Task: estimate the DFT (r2SCAN) result for Sn4Ni3 (space group C2/m, #12) (Ni3Sn4 structure type (b < c < a, β = 105°), uniaxial-stress tensile loading along [001]).
Answer: lowest normal-mode frequency of a small supercell at tensile strain ε = 8.8% (centre-of-mass translations omitted, negative for an unstable mode) 1.74 THz

Q: What does DFT (r2SCAN) give for SiC (space group F-43m) (in shear on (110) along [001], other stresses relaxed)?
A: The min. phonon freq. (24.5% shear strain, small-supercell q-points, excl. Γ acoustic modes, imaginary if < 0) is 6.78 THz.

Q: What does DFT (r2SCAN) give for ScN (space group Fm-3m, #225) (under (111)[11-2] shear, all other stress components relaxed) (remark: past the first instability in r2SCAN)?
A: The min. phonon freq. (10.5% shear strain, small-supercell q-points, excl. Γ acoustic modes, imaginary if < 0) is -2.28 THz, the min. phonon freq. (14% shear strain, small-supercell q-points, excl. Γ acoustic modes, imaginary if < 0) is -3.68 THz, the min. phonon freq. (21% shear strain, small-supercell q-points, excl. Γ acoustic modes, imaginary if < 0) is -7.27 THz and the min. phonon freq. (35% shear strain, small-supercell q-points, excl. Γ acoustic modes, imaginary if < 0) is -12.35 THz.

Task: estimate the DFT (r2SCAN) result for W (space group Pm-3n, #223) (A15 crystal, stretched in the [111] direction, cell otherwise free to relax).
Answer: lowest normal-mode frequency of a small supercell at tensile strain ε = 15% (centre-of-mass translations omitted, negative for an unstable mode) 1.68 THz

Q: What does DFT (r2SCAN) give for AlTi2C (space group P6_3/mmc, #194) (MAX phase, shear on the (0001) plane in the [2-1-10] direction, all other stress components relaxed)?
A: The min. phonon freq. (12.2% shear strain, small-supercell q-points, excl. Γ acoustic modes, imaginary if < 0) is 1.42 THz.

Q: What does DFT (r2SCAN) give for SiO2 (space group P4_12_12, #92) (α-cristobalite, shear on (001) along [010], other stresses relaxed)?
A: The lowest Γ-point optical mode frequency at a shear strain of 6.1% (imaginary frequencies given as negative) is 1.23 THz.

Q: What does DFT (r2SCAN) give for HfO2 (space group Pca2_1, #29) (polar o-phase (b < c < a setting), uniaxial tensile stress along [010], lateral stresses relaxed)?
A: The lowest normal-mode frequency of a small supercell at tensile strain ε = 15% (centre-of-mass translations omitted, negative for an unstable mode) is 0.65 THz.